Simulation summary

formula & symmetry & system & functional & remark & result \\
\hline
tetragonal LiSr2CuO4 & P4/mmm & neutral Cu antisite on the Li site (Cu_Li), calculated in a cell of 32 atoms & HSE06 & doubtful: the run may have ended in a false, metastable or unconverged electronic or spin state & calculated energy of the lowest unoccupied state relative to the highest occupied state 0.000 eV; total spin moment per cell 0.000 μ_B; maximum spin magnetic moment on a single atom 0.499 μ_B \\
triclinic In6GaNAs6 & P1 & neutral As antisite on the In site (As_In) (site 3 of 6), calculated in a cell of 42 atoms & r2SCAN & - & calculated energy of the lowest unoccupied state relative to the highest occupied state 0.000 eV \\
In6GaAs5Sb2 & Cm & Pb substituting for In (site 1 of 6), 1 in 18 & SG4 & - & calculated energy of the lowest unoccupied state relative to the highest occupied state 0.000 eV \\
triclinic In6GaP4As3 & P1 & neutral Ga antisite on the P site (Ga_P) (site 1 of 4), calculated in a cell of 28 atoms & HSE06 & doubtful: the moment doesn't fit the electron count, so bands are partly filled on this k-mesh & calculated energy of the lowest unoccupied state relative to the highest occupied state 0.000 eV; total spin moment per cell 1 μ_B; maximum spin magnetic moment on a single atom 0.131 μ_B \\
orthorhombic InGaAsSb & I212121 & - & PBEsol & - & calculated energy of the lowest unoccupied state relative to the highest occupied state 0.025 eV \\
In2BAs3 & P3m1 & Fe substituting for In (site 4 of 4), 1 in 16 & LDA & doubtful: the moment doesn't fit the electron count, so bands are partly filled on this k-mesh & calculated energy of the lowest unoccupied state relative to the highest occupied state 0.000 eV \\
orthorhombic SeS & P212121 & substitutional P on the S site (P_S) (site 2 of 2), substituted fraction x = 1/16 & HSE06+D3(BJ) & - & calculated energy of the lowest unoccupied state relative to the highest occupied state 0.920 eV; total spin moment per cell 1 μ_B; maximum spin magnetic moment on a single atom 0.283 μ_B \\
KGeF2Cl & P21/m & neutral F vacancy, 40-atom cell & DD-PBE0 & - & calculated energy of the lowest unoccupied state relative to the highest occupied state 3.319 eV; total spin moment per cell 1 μ_B; maximum spin magnetic moment on a single atom 0.313 μ_B \\
Nb3Al2C & P4132 & Re substituting for Nb, 1 in 12 & HSE06 & - & calculated energy of the lowest unoccupied state relative to the highest occupied state 0.000 eV \\
trigonal In2Ga6Se7S & P3m1 & substitutional As on the Se site (As_Se) (site 3 of 7), substituted fraction x = 1/21 & rVV10 & - & calculated energy of the lowest unoccupied state relative to the highest occupied state 0.000 eV \\
Al5P2Sb3 & Imm2 & neutral Sb-on-Al antisite (next to 1 P and 3 Sb), 30-atom cell & PBEsol & - & calculated energy of the lowest unoccupied state relative to the highest occupied state 0.016 eV \\
γ-InSe & - & substitutional Au on the In site (Au_In) (site 2 of 2), Au doping level: 7.14% & DD-RSH-CAM & - & calculated energy of the lowest unoccupied state relative to the highest occupied state 0.944 eV \\
rhombohedral AlB4P3As2 & R3m & neutral Al antisite on the B site (Al_B) (site 4 of 4), calculated in a cell of 70 atoms & PBEsol & - & calculated energy of the lowest unoccupied state relative to the highest occupied state 0.176 eV \\
monoclinic Ga5AlAs2Sb4 & Pm & neutral Sb vacancy (V_Sb) (site 3 of 4), calculated in a cell of 24 atoms & LDA & - & calculated energy of the lowest unoccupied state relative to the highest occupied state 0.000 eV \\
tetragonal Ga4GeSb2Se & I-42m & substitutional Bi on the Sb site (Bi_Sb), substituted fraction x = 1/10 & LDA & - & calculated energy of the lowest unoccupied state relative to the highest occupied state 0.000 eV \\
Cs3TeO3F3 & R3 & Cl substituting for O, 1 in 9 & DD-PBE0 & - & calculated energy of the lowest unoccupied state relative to the highest occupied state 3.625 eV; total spin moment per cell 1 μ_B; maximum spin magnetic moment on a single atom 0.166 μ_B \\